Simulation summary

[vdW-DF-cx] rhombohedral Al₄CoNi₂ (R3̄m), (0001) surface, 6.5 Å thick film: calculated bandgap = 0.00 eV
[HSE12s] tetragonal ordered Sr₀.₅Ca₀.₅NbO₃ (I4̄2m), (1 0 0) surface, 11.2 Å thick film: calculated bandgap = 0.00 eV
[rVV10] monoclinic ordered Hf₀.₇₅Zr₀.₂₅Se₁.₅Te₀.₅ (Cm): calculated bandgap = 0.00 eV
[r²SCAN] monoclinic In₂Se₆Ti₃ (C2/m), (0 1 0) surface, 16.0 Å thick film: calculated bandgap = 0.00 eV
[HSE06] hexagonal InNi₂Y (P6₃/mmc), (101̄0) surface, 3.8 Å thick film: calculated bandgap = 0.00 eV
[PBEsol+DMFT] Ti2ZrMoSe7Te (Pm): calculated bandgap = 0.00 eV
[HSE06] tetragonal AuMoV₂ (P4/mmm), (1 1 0) surface, 4.4 Å thick film: calculated bandgap = 0.00 eV
[HSE06] RuSi₂Ti₂, (100)-oriented slab, thickness: approx. 9 Å, indexing: ordered cell, substitution: V for outermost Ti: calculated bandgap = 0.00 eV
[HSE06] ScPd6Ga2 (C2/m), (010) surface, 4.5 Å film: calculated bandgap = 0.00 eV
[GAM] LuTlS2 (R-3m), (11-20) surface, 7.7 Å film: calculated bandgap = 1.83 eV
[r²SCAN] TiMoGe4 (Pmn21): calculated bandgap = 0.00 eV
[SG4] orthorhombic AlHfNTi₂ (Cmcm), (1 1 0) surface, 6.0 Å thick film: calculated bandgap = 0.00 eV
[HSE06] orthorhombic perovskite scandium chromite, (0 0 1) surface, 5.0 Å thick film (remark: not the ground state): calculated bandgap = 3.29 eV
[LDA] tetragonal Au₂In (I4/mcm): calculated bandgap = 0.00 eV
[r2SCAN+rVV10] monoclinic MoTaW₄ (P2₁/m), (0 0 1) surface, 15.5 Å thick film: calculated bandgap = 0.00 eV
[r²SCAN] Sr4Cu4Sb3As (I4mm): calculated bandgap = 0.00 eV
[HSE06] tetragonal Au₃Pt (I4/mmm), (1 0 0) surface, 10.3 Å thick film: calculated bandgap = 0.00 eV
[r2SCAN+SOC] monoclinic BaBiGePt₂ (P2₁/m): calculated bandgap = 0.00 eV
[r²SCAN] orthorhombic AlP₃Si (Pnma), (0 0 1) surface, 12.1 Å thick film: calculated bandgap = 0.66 eV
[HSE06] monoclinic ordered In₀.₅Ga₁.₅AlN₂P (C2): calculated bandgap = 0.63 eV
[r²SCAN] Ba₂S₃Sr, (100)-oriented slab, ~11 Å thick ({110} of the parent cubic lattice), outermost Ba replaced by Ca: calculated bandgap = 2.00 eV
[r²SCAN] orthorhombic Ni₄Pt₃ (Immm), (0 1 0) surface, 7.1 Å thick film: calculated bandgap = 0.00 eV
[HSE06] monoclinic Ag₂AlCu₃ (P2/m), (1 1 0) surface, 9.4 Å thick film: calculated bandgap = 0.00 eV
[HSE06] CrB-type VB (Cmcm), (100) surface, 7.5 Å film: calculated bandgap = 0.00 eV [experiment: bulk VB (Cmcm): band gap = 0 eV (metallic, no gap)]